clean Si(001)-2×1 with a single Sn atom at the nearest non-bonded equivalent surface site, reaction AsH3(g) → AsH2* + H* (dissociative adsorption) at the two atoms of one dimer (bare Si and bare Si), in-plane supercell area 2.36 nm²
functional: r2SCAN+rVV10
remark: the adsorbed state is at another site
zero-point correction to Ea from the adsorbed state: -0.08 eV
ZPE correction to the adsorption energy of the unreacted adsorbed state: 0.07 eV

unimolecular decomposition of BCl(NH2)(g) to B(NH2)(g) and Cl(g)
functional: B2GP-PLYP-D3(BJ)//ωB97X-D3(BJ)
remark: not checked against measurements
BDE at 0 K: 3.77 eV